Y3MgN [Pm-3m]
functional: DFT-r2SCAN
shear modulus G: 53 GPa
modulus of elasticity in tension: 129 GPa